DFT results

r²SCAN gives C11b WSi<sub>2</sub> with Cu substituted on Si sites at the (114)[1-10] symmetric tilt grain boundary (one solute atom per 0.82 nm²) (remark: not checked against measurements) a Δ(2γ_int) per solute atom in the Rice-Wang model, solute in the as-cleaved position (negative = embrittling) of 0.90 eV, an areal change in separation energy caused by the solute, with no solute rearrangement to other sites on the fracture surface of 0.18 J/m2 and an E<sub>seg</sub>^FS (substitutional in bulk WSi<sub>2</sub> → as-cleaved surface site, negative = bound) of -0.39 eV. GGA-PBEsol gives B at an interstitial site of the Σ5 (310)[001] symmetrical tilt boundary in CsCl-structured NiAl (one solute atom per 0.78 nm²) (remark: not checked against measurements) a free-surface minus interface segregation energy per solute atom (Rice-Wang, negative = embrittling), with the most stable site on either fracture surface of 0.31 eV. RPBE predicts that H at the Σ3 (111)[1-10] symmetric tilt grain boundary in fcc Ir (one solute atom per 0.77 nm²) (remark: only its sign in r2SCAN was checked against measurements) has a Δ(2γ_int) per solute atom in the Rice-Wang model, solute in the as-cleaved position (negative = embrittling) of -1.38 eV. GGA-PBEsol gives substitutional Cl on the Al sublattice at the L12 Al<sub>3</sub>Sc Σ11[1-10](113) STGB (one solute atom per 1.11 nm²) (remark: not checked against measurements) a Δ(2γ_int) per solute atom in the Rice-Wang model, solute in the as-cleaved position (negative = embrittling) of -2.05 eV. GGA-PBEsol gives F at an interstitial site of the Σ5 (310)[001] symmetrical tilt boundary in CsCl-structured IrAl (one solute atom per 0.85 nm²) (remark: not checked against measurements) a free-surface minus interface segregation energy per solute atom (Rice-Wang, negative = embrittling), with the most stable site on either fracture surface of -2.49 eV. RPBE gives interfacial C at coincident Ir(111)/TiN(001) (one solute atom per 1.02 nm², matched at 16:11 surface cells, rotated by 4.3°, TiN strained by 3.6% and 0.3%) (remark: the same calculation in r2SCAN missed its lab check; an idealized interface, with no sites tried inside the TiN) a solute-induced change in the work of separation per solute atom in the Rice-Wang model, solute on the TiN side after fracture (negative = embrittling) of 1.83 eV. GGA-PBEsol predicts that B dopant at the coincident-lattice interphase boundary between Rh(111) and body-centred cubic Ta(110) (one solute atom per 0.75 nm², matched at 6:5 surface cells, rotated by 19.5°, Ta strained by -0.4% and -2.4%) (remark: the same calculation in r2SCAN missed its lab check; an idealized interface, with no sites tried inside the Ta; the conductor would break within itself first) has a free-surface minus interface segregation energy per solute atom (Rice-Wang, negative = embrittling), with the solute on the Rh fracture surface of -0.04 eV. r²SCAN predicts that F at the Mo(110)/TaN(0001) coincidence interface with Ta-terminated WC-type TaN (one solute atom per 1.05 nm², matched at 15:14 surface cells, rotated by 0.4°, TaN strained by 1.4% and -0.7%) (remark: this method missed its lab check; an idealized interface, with no sites tried inside the TaN; the host has moments that may be an artifact) has a free-surface minus interface segregation energy per solute atom (Rice-Wang, negative = embrittling), with the solute on the Mo fracture surface of -3.38 eV and a ΔW<sub>sep</sub> per unit area, solute staying with the Mo slab on separation of -0.51 J/m2. RPBE predicts that Bi solute atom at the Σ3 (112) symmetric tilt grain boundary about [1-10] in fcc Cu (one solute atom per 0.63 nm²) (remark: only its sign in r2SCAN was checked against measurements) has a Δ(2γ_int) per solute atom in the Rice-Wang model, solute in the as-cleaved position (negative = embrittling) of -1.06 eV. GGA-PBEsol gives F at the coincidence-site interface formed by Mo(110) and 3C-SiC(111) with Si termination (one solute atom per 0.84 nm², matched at 6:5 surface cells, rotated by 19.5°, SiC strained by 2.3% and 0.2%) (remark: the same calculation in r2SCAN missed its lab check; an idealized interface, with no sites tried inside the SiC; includes a transfer of charge that parted faces wouldn't have) a solute-induced change in the work of separation per solute atom in the Rice-Wang model, solute on the SiC side after fracture (negative = embrittling) of -4.35 eV. RPBE gives Sn replacing Cu at the (211) twin in θ CuAl<sub>2</sub> (one solute atom per 0.74 nm²) (remark: not checked against measurements; a lower, rearranged form isn't counted) a free-surface minus interface segregation energy per solute atom (Rice-Wang, negative = embrittling), with the most stable site on either fracture surface of -1.98 eV. RPBE gives B substituting for Si at the coincidence interface of C54 TiSi2(001) with Si-terminated 3C-SiC(111) (one solute atom per 0.59 nm², matched at 3:7 surface cells, rotated by 10.7°, SiC strained by 1.6% and 1%, with a the shortest axis and c the longest) (remark: the same calculation in r2SCAN missed its lab check; an idealized interface, with no sites tried inside the SiC) a solute-induced change in the work of separation per solute atom in the Rice-Wang model, solute on the TiSi<sub>2</sub> side after fracture (negative = embrittling) of -0.73 eV. GGA-PBEsol predicts that Ni at the Σ19 (116)[1-10] symmetric tilt grain boundary in bcc Mo (one solute atom per 0.61 nm²) (remark: only its sign in r2SCAN was checked against measurements) has a free-surface minus interface segregation energy per solute atom (Rice-Wang, negative = embrittling), with the most stable site on either fracture surface of 0.06 eV. GGA-PBEsol predicts that H at the Σ11 (113)[1-10] symmetric tilt grain boundary in fcc Rh (one solute atom per 0.84 nm²) (remark: only its sign in r2SCAN was checked against measurements) has a free-surface minus interface segregation energy per solute atom (Rice-Wang, negative = embrittling), with the most stable site on either fracture surface of -0.63 eV. r²SCAN predicts that interstitial B at the metastable form of the coincidence interface of RuAl(110) with O-terminated α-quartz SiO2(0001) (one solute atom per 1.26 nm², matched at 10:6 surface cells, rotated by 0°, SiO2 strained by 1.1% and -1%) (remark: this method missed its lab check; an idealized interface, with no sites tried inside the SiO2; the partner has distorted; the clean interface may be only metastable; may not be fully relaxed; the host has moments that may be an artifact; the interface was relaxed in a higher electronic state; the conductor would break within itself first; the fracture surfaces are metastable; the bare oxygen-rich face may have a lower form) has a solute-induced change in the work of separation per solute atom in the Rice-Wang model, solute on the RuAl side after fracture (negative = embrittling) of -0.19 eV and a change in interfacial work of separation ΔW<sub>sep</sub> per area, solute on the RuAl side after fracture of -0.02 J/m2. GGA-PBEsol predicts that S substituting for Mo at the coincidence interface of tetragonal MoSi2(110) with β-Si3N4(0001) (one solute atom per 0.53 nm², matched at 3:1 surface cells, rotated by 29.9°, Si3N4 strained by 3.1% and 2.8%) (remark: the same calculation in r2SCAN missed its lab check; an idealized interface, with no sites tried inside the Si3N4; the fracture surfaces are metastable) has a solute-induced change in the work of separation per solute atom in the Rice-Wang model, solute on the MoSi<sub>2</sub> side after fracture (negative = embrittling) of -1.49 eV.